Compound & Symmetry & Method & Density of states within about 0.2 eV of the Fermi level [states/eV per atom] & Spin polarisation near the Fermi level [%] & Shear modulus (Hill average) [GPa] & Young's modulus (Hill average) [GPa] & Elastic constant C11 [GPa] & Elastic constant C12 [GPa] \\
\hline
Al$_{3}$Co$_{2}$ & I4/mmm & PBEsol & 0.414 & 8.08 & 87.53 & 222.2 & 239.2 & 134.5 \\